Calculated properties

| formula | space group | system | functional | remark | top optical phonon [cm⁻¹] |
|---|---|---|---|---|---|
| Au2InSn4 | R-3m | - | PET-OMAD-S (machine-learned potential) | without LO-TO splitting | 139 |
| AlGa<sub>4</sub>InN<sub>6</sub> | P3 | - | GGA-PBEsol | without LO-TO splitting | 717 |
| GaFe<sub>4</sub>V<sub>3</sub> | Pmmm | - | rVV10 | without LO-TO splitting | 312 |
| Pt<sub>6</sub>TaMg | P4/mmm | - | EAM (force field) | without LO-TO splitting | 352 |
| NiPt<sub>7</sub>Ge<sub>4</sub> | C2/m | - | SevenNet-l3i5 (machine-learned potential) | without LO-TO splitting | 219 |
| Cu<sub>4</sub>ZrHf<sub>3</sub> | P4/mmm | - | MACE-MPA-0 (machine-learned potential) | without LO-TO splitting | 140 |
| Pb2HgSTeSe | Cm | - | GGA-PBEsol | without LO-TO splitting | 200 |
| C6H13ClN2 | Cmc21 | at 3 GPa | MACE-MPA-0+D3(BJ) (machine-learned potential) | doubtful: it relaxed to a cell whose proportions differ from the given one's by over 8%; without LO-TO splitting | 3096 |
| OsLiP<sub>2</sub>O<sub>6</sub> | R3m | - | SevenNet-0 (machine-learned potential) | without LO-TO splitting | 797 |
| PtBaSi<sub>3</sub> | I4mm | -3% biaxial strain parallel to (001) | r²SCAN | without LO-TO splitting | 353 |
| Co<sub>2</sub>LaMgSb<sub>2</sub> | P-3m1 | - | PET-OMat-S (machine-learned potential) | without LO-TO splitting | 289 |
| Ga<sub>4</sub>FeSc<sub>2</sub>Ge<sub>2</sub> | I4/mmm | - | GGA-PBEsol | without LO-TO splitting | 314 |
| SnInSc<sub>4</sub>C<sub>2</sub> | P-6m2 | - | PET-OMAD-S (machine-learned potential) | without LO-TO splitting | 519 |
| Al4As3Sb | P-4m2 | - | GFN1-xTB (tight binding) | without LO-TO splitting | 384 |
| URhGa5 | P4/mmm | +1.6% uniaxial strain along [100] | MACE-MPA-0 (machine-learned potential) | without LO-TO splitting | 244 |
| NaKCsP | P-3m1 | - | SevenNet-l3i5 (machine-learned potential) | without LO-TO splitting | 173 |